[r2SCAN+rVV10] Al2N4OSiW [P3m1], temperature: 300: maximum directional lattice thermal conductivity at 300 K from the Boltzmann transport equation with r2SCAN = 213.53 W/m-K, lattice contribution to the thermal conductivity at 300 K (directional average, single isotope per element, r2SCAN + BTE) = 150.41 W/m-K, four-phonon contribution to the total scattering rate of heat-carrying phonons at 300 K (BTE, r2SCAN) = 1.6 %, Λ at κ_cum/κL = 0.5 (r2SCAN phonon BTE, 300 K) = 157.4 nm, κph ∥ c (300 K, BTE, r2SCAN) = 5.95 W/m-K
[r2SCAN] CsBaSb [P-62m]: maximum directional lattice thermal conductivity at 300 K from the Boltzmann transport equation with r2SCAN = 0.67 W/m-K
[r2SCAN] BO4Ta [I41/amd], temperature: 300: maximum directional lattice thermal conductivity at 300 K from the Boltzmann transport equation with r2SCAN = 52.07 W/m-K, lattice contribution to the thermal conductivity at 300 K (directional average, single isotope per element, r2SCAN + BTE) = 46.35 W/m-K, four-phonon contribution to the total scattering rate of heat-carrying phonons at 300 K (BTE, r2SCAN) = 2.1 %, Λ at κ_cum/κL = 0.5 (r2SCAN phonon BTE, 300 K) = 187.3 nm, r2SCAN-BTE κl ∥ a at 300 K = 43.24 W/m-K, phonon thermal conductivity along b at 300 K from r²SCAN Boltzmann transport calculations = 43.24 W/m-K
[r2SCAN] Be4SeTe4Zn [R3m], temperature: 300: maximum directional lattice thermal conductivity at 300 K from the Boltzmann transport equation with r2SCAN = 33.71 W/m-K, lattice contribution to the thermal conductivity at 300 K (directional average, single isotope per element, r2SCAN + BTE) = 35.97 W/m-K, four-phonon contribution to the total scattering rate of heat-carrying phonons at 300 K (BTE, r2SCAN) = 11.0 %, Λ at κ_cum/κL = 0.5 (r2SCAN phonon BTE, 300 K) = 115.2 nm, r2SCAN-BTE κl ∥ a at 300 K = 33.71 W/m-K, phonon thermal conductivity along b at 300 K from r²SCAN Boltzmann transport calculations = 33.71 W/m-K
[r2SCAN] Cd4Se3S [P63mc]: maximum directional lattice thermal conductivity at 300 K from the Boltzmann transport equation with r2SCAN = 7.41 W/m-K
[r2SCAN] BaSr2Ge3O9 [P-1], temperature: 300: maximum directional lattice thermal conductivity at 300 K from the Boltzmann transport equation with r2SCAN = 1.86 W/m-K, lattice contribution to the thermal conductivity at 300 K (directional average, single isotope per element, r2SCAN + BTE) = 1.63 W/m-K, four-phonon contribution to the total scattering rate of heat-carrying phonons at 300 K (BTE, r2SCAN) = 10.0 %, Λ at κ_cum/κL = 0.5 (r2SCAN phonon BTE, 300 K) = 21.7 nm, r2SCAN-BTE κl ∥ a at 300 K = 1.59 W/m-K, phonon thermal conductivity along b at 300 K from r²SCAN Boltzmann transport calculations = 1.64 W/m-K
[r2SCAN] HfOS [P213], temperature: 300: maximum directional lattice thermal conductivity at 300 K from the Boltzmann transport equation with r2SCAN = 9.09 W/m-K, lattice contribution to the thermal conductivity at 300 K (directional average, single isotope per element, r2SCAN + BTE) = 9.18 W/m-K, four-phonon contribution to the total scattering rate of heat-carrying phonons at 300 K (BTE, r2SCAN) = 2.6 %, Λ at κ_cum/κL = 0.5 (r2SCAN phonon BTE, 300 K) = 55.6 nm, r2SCAN-BTE κl ∥ a at 300 K = 9.09 W/m-K, phonon thermal conductivity along b at 300 K from r²SCAN Boltzmann transport calculations = 9.09 W/m-K
[r2SCAN+rVV10] MgNaSb [P4/nmm], temperature: 300: maximum directional lattice thermal conductivity at 300 K from the Boltzmann transport equation with r2SCAN = 3.23 W/m-K, lattice contribution to the thermal conductivity at 300 K (directional average, single isotope per element, r2SCAN + BTE) = 2.84 W/m-K, four-phonon contribution to the total scattering rate of heat-carrying phonons at 300 K (BTE, r2SCAN) = 17.3 %, Λ at κ_cum/κL = 0.5 (r2SCAN phonon BTE, 300 K) = 20.8 nm, r2SCAN-BTE κl ∥ a at 300 K = 3.23 W/m-K, phonon thermal conductivity along b at 300 K from r²SCAN Boltzmann transport calculations = 3.23 W/m-K
[r2SCAN+rVV10] Al3InSb4 [P-43m]: maximum directional lattice thermal conductivity at 300 K from the Boltzmann transport equation with r2SCAN = 20.96 W/m-K
[r2SCAN] Ag2GeS4Zn [P-42m], temperature: 300: maximum directional lattice thermal conductivity at 300 K from the Boltzmann transport equation with r2SCAN = 1.30 W/m-K, lattice contribution to the thermal conductivity at 300 K (directional average, single isotope per element, r2SCAN + BTE) = 1.11 W/m-K, four-phonon contribution to the total scattering rate of heat-carrying phonons at 300 K (BTE, r2SCAN) = 24.7 %, Λ at κ_cum/κL = 0.5 (r2SCAN phonon BTE, 300 K) = 4.6 nm, r2SCAN-BTE κl ∥ a at 300 K = 1.30 W/m-K, phonon thermal conductivity along b at 300 K from r²SCAN Boltzmann transport calculations = 1.30 W/m-K
[r2SCAN] Cu2Ga4Te7 [C2], temperature: 300: maximum directional lattice thermal conductivity at 300 K from the Boltzmann transport equation with r2SCAN = 6.64 W/m-K, lattice contribution to the thermal conductivity at 300 K (directional average, single isotope per element, r2SCAN + BTE) = 6.04 W/m-K, four-phonon contribution to the total scattering rate of heat-carrying phonons at 300 K (BTE, r2SCAN) = 9.7 %, Λ at κ_cum/κL = 0.5 (r2SCAN phonon BTE, 300 K) = 142.7 nm, r2SCAN-BTE κl ∥ a at 300 K = 6.61 W/m-K, phonon thermal conductivity along b at 300 K from r²SCAN Boltzmann transport calculations = 5.75 W/m-K
[r2SCAN+rVV10] w-BN [P63mc], temperature: 300, grain: 20: maximum directional lattice thermal conductivity at 300 K from the Boltzmann transport equation with r2SCAN = 694.28 W/m-K, lattice contribution to the thermal conductivity at 300 K (directional average, single isotope per element, r2SCAN + BTE) = 1312.15 W/m-K, four-phonon contribution to the total scattering rate of heat-carrying phonons at 300 K (BTE, r2SCAN) = 1.0 %, Λ at κ_cum/κL = 0.5 (r2SCAN phonon BTE, 300 K) = 283.3 nm, r2SCAN-BTE κl ∥ a at 300 K = 694.28 W/m-K, phonon thermal conductivity along b at 300 K from r²SCAN Boltzmann transport calculations = 694.28 W/m-K [measured: BN (hexagonal, P63/mmc): thermal conductivity = 390 W/(m K) (in the basal plane, 298 K, bulk)]
[r2SCAN+D4] AsGe2Si5 [P-3m1], temperature: 300: maximum directional lattice thermal conductivity at 300 K from the Boltzmann transport equation with r2SCAN = 47.03 W/m-K, lattice contribution to the thermal conductivity at 300 K (directional average, single isotope per element, r2SCAN + BTE) = 35.95 W/m-K, four-phonon contribution to the total scattering rate of heat-carrying phonons at 300 K (BTE, r2SCAN) = 6.0 %, Λ at κ_cum/κL = 0.5 (r2SCAN phonon BTE, 300 K) = 97.0 nm, r2SCAN-BTE κl ∥ a at 300 K = 47.03 W/m-K, phonon thermal conductivity along b at 300 K from r²SCAN Boltzmann transport calculations = 47.03 W/m-K
[r2SCAN] rhombohedral perovskite GaLaO3: maximum directional lattice thermal conductivity at 300 K from the Boltzmann transport equation with r2SCAN = 4.02 W/m-K
[r2SCAN] MgO2Zn [Pna21]: maximum directional lattice thermal conductivity at 300 K from the Boltzmann transport equation with r2SCAN = 28.24 W/m-K
[r2SCAN] Be2CaN2 [I4/mcm], temperature: 300: maximum directional lattice thermal conductivity at 300 K from the Boltzmann transport equation with r2SCAN = 19.54 W/m-K, lattice contribution to the thermal conductivity at 300 K (directional average, single isotope per element, r2SCAN + BTE) = 15.98 W/m-K, four-phonon contribution to the total scattering rate of heat-carrying phonons at 300 K (BTE, r2SCAN) = 15.6 %, Λ at κ_cum/κL = 0.5 (r2SCAN phonon BTE, 300 K) = 12.3 nm, r2SCAN-BTE κl ∥ a at 300 K = 19.54 W/m-K, phonon thermal conductivity along b at 300 K from r²SCAN Boltzmann transport calculations = 19.54 W/m-K
[r2SCAN] CdCu2GeS3Te [Cm]: maximum directional lattice thermal conductivity at 300 K from the Boltzmann transport equation with r2SCAN = 3.94 W/m-K
[r2SCAN+rVV10] HfS3 [P21/m], temperature: 300: maximum directional lattice thermal conductivity at 300 K from the Boltzmann transport equation with r2SCAN = 24.74 W/m-K, lattice contribution to the thermal conductivity at 300 K (directional average, single isotope per element, r2SCAN + BTE) = 12.68 W/m-K, four-phonon contribution to the total scattering rate of heat-carrying phonons at 300 K (BTE, r2SCAN) = 9.0 %, Λ at κ_cum/κL = 0.5 (r2SCAN phonon BTE, 300 K) = 94.1 nm, r2SCAN-BTE κl ∥ a at 300 K = 11.37 W/m-K, phonon thermal conductivity along b at 300 K from r²SCAN Boltzmann transport calculations = 24.74 W/m-K
[r2SCAN+rVV10] pyrite-type MgTe2 [Pa-3], temperature: 300: maximum directional lattice thermal conductivity at 300 K from the Boltzmann transport equation with r2SCAN = 4.38 W/m-K, lattice contribution to the thermal conductivity at 300 K (directional average, single isotope per element, r2SCAN + BTE) = 4.86 W/m-K, four-phonon contribution to the total scattering rate of heat-carrying phonons at 300 K (BTE, r2SCAN) = 21.5 %, Λ at κ_cum/κL = 0.5 (r2SCAN phonon BTE, 300 K) = 32.3 nm, r2SCAN-BTE κl ∥ a at 300 K = 4.38 W/m-K, phonon thermal conductivity along b at 300 K from r²SCAN Boltzmann transport calculations = 4.38 W/m-K
[r2SCAN] IrP2 [P21/c], temperature: 300: maximum directional lattice thermal conductivity at 300 K from the Boltzmann transport equation with r2SCAN = 53.71 W/m-K, lattice contribution to the thermal conductivity at 300 K (directional average, single isotope per element, r2SCAN + BTE) = 51.60 W/m-K, four-phonon contribution to the total scattering rate of heat-carrying phonons at 300 K (BTE, r2SCAN) = 1.4 %, Λ at κ_cum/κL = 0.5 (r2SCAN phonon BTE, 300 K) = 288.9 nm, r2SCAN-BTE κl ∥ a at 300 K = 46.30 W/m-K, phonon thermal conductivity along b at 300 K from r²SCAN Boltzmann transport calculations = 53.71 W/m-K
[r2SCAN+rVV10] AlHgInSe4 [I-4]: maximum directional lattice thermal conductivity at 300 K from the Boltzmann transport equation with r2SCAN = 1.77 W/m-K
[r2SCAN+rVV10] Cd3Se4Zn [P-43m]: maximum directional lattice thermal conductivity at 300 K from the Boltzmann transport equation with r2SCAN = 4.99 W/m-K
[r2SCAN] ZrSnO4 [Cmmm], temperature: 300: maximum directional lattice thermal conductivity at 300 K from the Boltzmann transport equation with r2SCAN = 39.44 W/m-K, lattice contribution to the thermal conductivity at 300 K (directional average, single isotope per element, r2SCAN + BTE) = 30.35 W/m-K, four-phonon contribution to the total scattering rate of heat-carrying phonons at 300 K (BTE, r2SCAN) = 4.0 %, Λ at κ_cum/κL = 0.5 (r2SCAN phonon BTE, 300 K) = 63.9 nm, r2SCAN-BTE κl ∥ a at 300 K = 25.34 W/m-K, phonon thermal conductivity along b at 300 K from r²SCAN Boltzmann transport calculations = 23.70 W/m-K
[r2SCAN] Al2H3F3 [R32], temperature: 300: maximum directional lattice thermal conductivity at 300 K from the Boltzmann transport equation with r2SCAN = 23.62 W/m-K, lattice contribution to the thermal conductivity at 300 K (directional average, single isotope per element, r2SCAN + BTE) = 18.77 W/m-K, four-phonon contribution to the total scattering rate of heat-carrying phonons at 300 K (BTE, r2SCAN) = 6.5 %, Λ at κ_cum/κL = 0.5 (r2SCAN phonon BTE, 300 K) = 32.5 nm, r2SCAN-BTE κl ∥ a at 300 K = 16.32 W/m-K, phonon thermal conductivity along b at 300 K from r²SCAN Boltzmann transport calculations = 16.32 W/m-K
[r2SCAN] Os4Sb12Th [Im-3], temperature: 300: maximum directional lattice thermal conductivity at 300 K from the Boltzmann transport equation with r2SCAN = 0.87 W/m-K, lattice contribution to the thermal conductivity at 300 K (directional average, single isotope per element, r2SCAN + BTE) = 0.90 W/m-K, r2SCAN four-phonon scattering fraction for heat-carrying modes at 300 K = 15 %, Λ at κ_cum/κL = 0.5 (r2SCAN phonon BTE, 300 K) = 3.1 nm, r2SCAN-BTE κl ∥ a at 300 K = 0.87 W/m-K, phonon thermal conductivity along b at 300 K from r²SCAN Boltzmann transport calculations = 0.87 W/m-K
[r2SCAN] O6PbTeTi [Pna21], temperature: 300: maximum directional lattice thermal conductivity at 300 K from the Boltzmann transport equation with r2SCAN = 3.71 W/m-K, lattice contribution to the thermal conductivity at 300 K (directional average, single isotope per element, r2SCAN + BTE) = 2.61 W/m-K, four-phonon contribution to the total scattering rate of heat-carrying phonons at 300 K (BTE, r2SCAN) = 6.7 %, Λ at κ_cum/κL = 0.5 (r2SCAN phonon BTE, 300 K) = 8.8 nm, r2SCAN-BTE κl ∥ a at 300 K = 2.09 W/m-K, phonon thermal conductivity along b at 300 K from r²SCAN Boltzmann transport calculations = 1.97 W/m-K
[r2SCAN+rVV10] CuGaSeTe [Cc], temperature: 300: maximum directional lattice thermal conductivity at 300 K from the Boltzmann transport equation with r2SCAN = 9.51 W/m-K, lattice contribution to the thermal conductivity at 300 K (directional average, single isotope per element, r2SCAN + BTE) = 9.12 W/m-K, four-phonon contribution to the total scattering rate of heat-carrying phonons at 300 K (BTE, r2SCAN) = 12.9 %, Λ at κ_cum/κL = 0.5 (r2SCAN phonon BTE, 300 K) = 142.7 nm, r2SCAN-BTE κl ∥ a at 300 K = 9.09 W/m-K, phonon thermal conductivity along b at 300 K from r²SCAN Boltzmann transport calculations = 8.39 W/m-K
[r2SCAN] Ga4Ge19Rb4 [P-43n], temperature: 300: maximum directional lattice thermal conductivity at 300 K from the Boltzmann transport equation with r2SCAN = 4.28 W/m-K, lattice contribution to the thermal conductivity at 300 K (directional average, single isotope per element, r2SCAN + BTE) = 4.40 W/m-K, r2SCAN four-phonon scattering fraction for heat-carrying modes at 300 K = 8 %, Λ at κ_cum/κL = 0.5 (r2SCAN phonon BTE, 300 K) = 106.5 nm, r2SCAN-BTE κl ∥ a at 300 K = 4.28 W/m-K, phonon thermal conductivity along b at 300 K from r²SCAN Boltzmann transport calculations = 4.28 W/m-K
[r2SCAN] GaNaP2Si7 [P21/m], temperature: 300: maximum directional lattice thermal conductivity at 300 K from the Boltzmann transport equation with r2SCAN = 12.89 W/m-K, lattice contribution to the thermal conductivity at 300 K (directional average, single isotope per element, r2SCAN + BTE) = 8.40 W/m-K, four-phonon contribution to the total scattering rate of heat-carrying phonons at 300 K (BTE, r2SCAN) = 14.1 %, Λ at κ_cum/κL = 0.5 (r2SCAN phonon BTE, 300 K) = 24.7 nm, r2SCAN-BTE κl ∥ a at 300 K = 9.50 W/m-K, phonon thermal conductivity along b at 300 K from r²SCAN Boltzmann transport calculations = 12.89 W/m-K
[r2SCAN+rVV10] ScSiTe3 [R-3], temperature: 300: maximum directional lattice thermal conductivity at 300 K from the Boltzmann transport equation with r2SCAN = 6.51 W/m-K, lattice contribution to the thermal conductivity at 300 K (directional average, single isotope per element, r2SCAN + BTE) = 4.83 W/m-K, four-phonon contribution to the total scattering rate of heat-carrying phonons at 300 K (BTE, r2SCAN) = 5.6 %, Λ at κ_cum/κL = 0.5 (r2SCAN phonon BTE, 300 K) = 62.5 nm, r2SCAN-BTE κl ∥ a at 300 K = 6.51 W/m-K, phonon thermal conductivity along b at 300 K from r²SCAN Boltzmann transport calculations = 6.51 W/m-K
[r2SCAN] CuKO2 [Pmmm], temperature: 300: maximum directional lattice thermal conductivity at 300 K from the Boltzmann transport equation with r2SCAN = 31.94 W/m-K, lattice contribution to the thermal conductivity at 300 K (directional average, single isotope per element, r2SCAN + BTE) = 13.70 W/m-K, four-phonon contribution to the total scattering rate of heat-carrying phonons at 300 K (BTE, r2SCAN) = 15.3 %, Λ at κ_cum/κL = 0.5 (r2SCAN phonon BTE, 300 K) = 12.0 nm, r2SCAN-BTE κl ∥ a at 300 K = 3.56 W/m-K, phonon thermal conductivity along b at 300 K from r²SCAN Boltzmann transport calculations = 5.06 W/m-K
[r2SCAN] Cu2AuVSe4 [P31], temperature: 300: maximum directional lattice thermal conductivity at 300 K from the Boltzmann transport equation with r2SCAN = 1.16 W/m-K, lattice contribution to the thermal conductivity at 300 K (directional average, single isotope per element, r2SCAN + BTE) = 1.12 W/m-K, four-phonon contribution to the total scattering rate of heat-carrying phonons at 300 K (BTE, r2SCAN) = 21.9 %, Λ at κ_cum/κL = 0.5 (r2SCAN phonon BTE, 300 K) = 114.8 nm, r2SCAN-BTE κl ∥ a at 300 K = 1.09 W/m-K, phonon thermal conductivity along b at 300 K from r²SCAN Boltzmann transport calculations = 1.09 W/m-K